Computed values

Task: estimate the DFT-HSE06 result for substitutional Ce on the Ge site in alpha-germanium selenide in Pnma, #62 (remark: this charge state isn't settled).
Answer: distance between Ce and its nearest neighbor Se in the +1 charge state 2.94 Å and off-center displacement of Ce (charge state +1) 0.64 Å

Task: estimate the PBEsol at r²SCAN's lattice result for a Si–S defect pair (Si_B–S_N) in c-BN (Cs-symmetric defect, net charge 0) (remark: may depend on the cell's size and k-points).
Answer: smallest bond length r(Si–N) at the defect centre 1.657 Å

Task: estimate the ωB97M-V/C-PCM//B3LYP-D4 result for the cleavage of the Si–N bond in the cluster model Si(SiH₃)(NH₂)₂–NHSiH₃ of silicon-rich nitride by HF in water (3 extra explicit H2O, [etchant] = 1 M, associative pathway) (remark: this method missed its lab check).
Answer: activation free energy from the separated reactants to the first transition state (Si–F bond formation) at 25 °C 13.2 kJ/mol

Q: What does LAK on r²SCAN geometries give for an O atom (bonded to 2 Ga and 1 Zn; 3.31 Å from the defect) at an O vacancy (charge 0; the missing O was bonded to 1 In and 2 Ga; nearest metals Ga at 1.4 Å, Ga at 1.5 Å, In at 3.3 Å, In at 3.4 Å and Ga at 3.5 Å) in non-crystalline In–Ga–Zn oxide with [In]:[Ga]:[Zn] = 1:2:1 (remark: such values missed their lab check; a learned potential made the glass; includes a lasting rearrangement of the glass)?
A: The C_Q(¹⁷O) is 3.84 MHz.

Task: estimate the rev-vdW-DF2//r²SCAN+rVV10 result for the reaction Ga* + 3 F* + H(Me2amd)(g) → Ga vacancy + GaF2(Me2amd)(g) + HF(g) (Me2amd = N,N'-dimethylacetamidinate) at a top Ga atom (originally bonded to 6 F) on sixfold-coordinated site on GaF₃(011̄2) (cell area 2.01 nm²) (remark: r2SCAN+rVV10 missed its lab check on which materials etch).
Answer: overall reaction energy per atom removed 2.95 eV

Q: What does DFT (LDA) give for Pb-alloyed CaTiO₃ perovskite with 6 Pb on the Ca sublattice per 8 formula units (single quasirandom supercell optimized at zero stress, Pmm2, pseudocubic axes ordered a ≤ b ≤ c) (remark: not checked against measurements; functionals give different forms of the perovskite cell; one mode may be slightly unstable)?
A: The lattice constant a is 3.822 Å, the unit-cell edge length b is 3.830 Å, the c is 4.062 Å, the volume per formula unit is 59.46 Å3 and the average bond angle at the anions bridging octahedra is 164.1 deg.

Task: estimate the r²SCAN+rVV10 result for an isolated slab with 8 metal-atom layers built from bulk P21/c HfO₂ in the (101) orientation (3 H₂O(ads) per side per cell, cell area 41 Å²) (remark: not checked against measurements).
Answer: CN_eff (cation layer 1 from the surface, two-face average) 6.3, CN_eff (cation layer 2 from the surface, two-face average) 6.7, CN_eff (cation layer 3 from the surface, two-face average) 6.7 and CN_eff (cation layer 4 from the surface, two-face average) 6.7

Q: What does PBEsol ΔSCF on HSE06 geometries give for a Si atom (bonded to 4 O at 1.56 to 1.77 Å; 2.7 Å from the defect's centre; 1.2 Å into the amorphous SiO2 from the interface) at an O vacancy (charge +2; 2.9 Å into the amorphous SiO2 from the interface) in a stack of a-Al₂O₃/a-SiO₂ stack (remark: atoms' shifts narrowly missed their lab check; one small model of the interface; the frozen core made Si's shifts 12% too large in test molecules)?
A: The Si 2p binding energy shift with respect to the same atom without the defect is 1.99 eV, the Si 2p core-level shift in the initial-state approximation, with respect to the same atom in the absence of the defect is 1.97 eV and the Si 2p ΔBE, final-state part (with defect minus without, same atom) is 0.02 eV.

Task: estimate the RPBE//rev-vdW-DF2 result for the reaction HF* → F* + H* on Al-terminated Ni2Al3(10-11).
Answer: E_TS − E_IS, with the adsorbed reactant as initial state 0.09 eV and saddle-point energy with respect to the gaseous reactant -0.05 eV

Task: estimate the rev-vdW-DF2 result for the conversion of adsorbed CH₃CH(CH₃)OH to adsorbed CH₃CH(CH₃)O plus adsorbed hydrogen on Ru(0001) covered beforehand by 1.3 DMPD per nm² (1.59 nm² cell, dmpd: 2,4-dimethylpentadienyl) (remark: this method missed its lab check on clean surfaces' barriers).
Answer: E_TS − E_IS, with the adsorbed reactant as initial state 0.57 eV

Q: What does transition-state theory on r²SCAN+rVV10 give for the etch step H(g) → H (on its neighbour Si), with the surface's Si-Si parted (the first reaction of H• near the Si-Si back bond of (*GeCl)(*Si)2SiCl) on Si₀.₅Ge₀.₅(100)(2×1) with one Cl per dimer atom (near the site: one Si atom starts bonded to Si at 2.36, Si at 2.36, Si at 2.39, Ge at 2.41 Å, 1.22 nm² cell) (remark: this method missed its lab check on barriers; another bond may react more easily; one random arrangement of the alloy; semilocal DFT tends to lower or remove radicals' barriers; the saddle may be that of another motion)?
A: The log10 of the pseudo-first-order rate constant in s⁻¹ per free site, from the gas at 1 Torr and 250 °C is 5.6 and the log10 of the pseudo-first-order rate constant in s⁻¹ per free site, from the gas at 1 Torr and 600 °C is 5.5.

Task: estimate the ωB97X-D3(BJ) result for the protolysis reaction ReF₆(g) + HN(CH₃)₂(g) → Re(N(CH₃)₂)F₅(g) + HF(g).
Answer: 298 K reaction entropy at 1 bar -12.5 J/(mol K) and zero-point energy correction to the reaction enthalpy -6.1 kJ/mol

Q: What does r²SCAN+rVV10 give for one N2 molecule on free-standing graphene with a divacancy (chemisorbed) (remark: bonds of the sheet break open; one such state, which may not be the lowest)?
A: The maximum displacement of the membrane atoms is 0.35 Å and the total spin moment M_s is 0.00 μ_B.

Task: estimate the r²SCAN on HSE06 geometries result for a Ti–Ga defect pair (Ti_Al–Ga_Al) in wurtzite AlN in #186 (charge 0, spin 1/2, about C1 symmetry, nucleus: Ga with 4 N at 1.93 to 1.96 Å, part of the defect, 3.19 Å from the atom with the most spin) (remark: the isotropic part lacks core polarization; in a test radical the isotropic part was over 25% off the all-electron value).
Answer: ⁶⁹Ga isotropic hyperfine coupling 77.4 MHz and anisotropic part (A∥ − a_iso)/2 of the ⁶⁹Ga hyperfine interaction 3.52 MHz

Task: estimate the DFT-r2SCAN result for cleavage through a sheet of S on Si sites in the (111) plane of CoSi₂ in #225 (fluorite prototype, 2.05 S/nm² or 1 per 4 primitive cells in the plane, uncharged cell, cleavage between planes with d = 1.53 Å, Si outermost on both fracture surfaces).
Answer: rigid decohesion energy at an opening of 2.2 Å 2.721 J m⁻² and decohesion energy for complete rigid separation 2.863 J m⁻²

Task: estimate the DFT-r2SCAN result for B on Si's site next to O on N's site in beta-Si3N4 in P63/m (on the N site with 3 Si neighbours at a mean 1.74 Å, net spin 1 μB at charge -1 and 0 μB at charge -2, in a metastable form at charge -2) (remark: one charge is never the lowest (negative U); the pair isn't bound at some charges; such energies were too low in their lab check).
Answer: vertical photoionisation energy for electron release from charge state -2 2.17 eV and vertical emission energy for radiative hole capture at charge state -2 2.82 eV

Task: estimate the r²SCAN ΔSCF on r²SCAN+rVV10 geometries result for a Br atom (no bond to the surface; accepting 3 H bonds from N, accepting an H bond from O) of reacted HBr (split into Br (with no bond to the surface) and H (on N)) on amorphous Si2N2O with 1.7 NH2, 3.4 OH and 3.4 NH per nm² (coverage 0.85 per nm²) (remark: not checked against measurements; one small patch, and a learned potential made the glass; the surface is metastable, as it has a lower form; other products may be lower).
Answer: Br 3d5/2 XPS chemical shift referenced to the Br atom bonded to H in the free HBr molecule -4.98 eV, initial-state contribution to the Br 3d5/2 core-level shift relative to Br bonded to H in gas-phase HBr -2.88 eV and screening contribution to the Br 3d5/2 binding energy shift with respect to Br bound to H in gaseous HBr -2.10 eV

Q: What does HSE06 on r²SCAN geometries give for InP (F-43m) with Sb on 3.12% of the P sites (6.1×10²⁰ cm⁻³) (periodic array of neutral dopants, at the undoped r2SCAN+rVV10 lattice, no spin-orbit coupling) (remark: not checked against measurements)?
A: The cell volume times rms matrix element of the dopant potential between conduction states separated by 0.93 Å⁻¹ and lying 0.90 eV from the band edge is 61 eV Å³.

Q: What does ωB97M-V/SMD//B3LYP-D4 give for the third transition state in the aqueous cleavage of the Si-Si bond of Si(OH)3-Si(OH)3 (a cluster model of silicon) by water (3 further explicit waters, in pure water, associative path; at this point: 3 H transfers)?
A: The IAO atomic charge at the Si centre is 1.93 e and the IAO-derived partial atomic charge on the Si being displaced is 1.10 e.

Q: What does DFT-r2SCAN give for an O atom (bonded to 1 In and 2 Ga; 3.07 Å from the defect) at an O vacancy (charge 0; the missing O was bonded to 3 Ga; nearest metals Ga at 1.7 Å, Ga at 2.2 Å, Ga at 2.2 Å, Ga at 3.4 Å and Ga at 3.5 Å) in In-Ga-O in the amorphous phase (In:Ga at. ratio 1:5) (remark: such values missed their lab check; a learned potential made the glass; includes a lasting rearrangement of the glass)?
A: The C_Q(¹⁷O) is 4.45 MHz and the asymmetry η_Q of the quadrupole coupling tensor is 0.21.

Task: estimate the DFT-PBEsol result for the band of the torsion of CH3 bonded to N (mixed with the Hf-N stretch of N bonded to two C and Hf; torsion of CH3 bonded to C; one mode per cell) at the reacting site after the step Si-H* + Hf(NEtMe)4 → Si-Hf(NEtMe)3* + HNEtMe on Si(111):H with one H on every atop site (simulation cell of 1.2 nm²) (remark: not checked against measurements; the product may have lower forms).
Answer: IR intensity per cell with the field normal to the surface 0.1 km/mol

Task: estimate the DFT-PBEsol result for the band of the bend of OH bonded to Si (the higher in wavenumber of 2 such; one mode per cell) at the reacting site after the step O-SiMe3* + ZnEt2 → O-ZnEt* + SiMe3Et (earlier: SiMe3(NMe2) binds at O-H and loses NMe2 as HNMe2) on Q³ α-cristobalite SiO₂(101) surface (4.9 SiOH nm⁻²) (simulation cell of 1.6 nm²) (remark: not checked against measurements; the product may have lower forms).
Answer: IR intensity per cell with the field normal to the surface 19 km/mol

Task: estimate the DFT-PBEsol result for the band of the Al-O stretch of OH bonded to two Al (5 modes per cell) at the reacting site before the step O-H* + O-HfCl3* → (O)2HfCl2* + HCl (earlier: HfCl4 binds at O-H and loses Cl as HCl) on hydroxylated α-Al2O3(0001), with 15.3 bridging OH per nm² (1.4 nm² cell) (remark: not checked against measurements; less sure, as it couples to atoms that were held).
Answer: IR intensity per cell with the field normal to the surface 18 km/mol

Task: estimate the DFT-r2SCAN result for an In atom (bonded to 7 O; 3.80 Å from the defect) at interstitial H (charge -1; as H on metal; nearest metals Zn at 1.8 Å, In at 1.8 Å, Zn at 3.2 Å, Ga at 3.4 Å and Ga at 3.7 Å) in amorphous In-Ga-Zn oxide (In:Ga:Zn = 4:1:1) (remark: such values missed their lab check, which had only other elements; a learned potential made the glass; usually not the lowest form at this charge; includes a lasting rearrangement of the glass).
Answer: ¹¹⁵In NMR quadrupolar coupling parameter C_Q -242 MHz and asymmetry η_Q of the quadrupole coupling tensor 0.49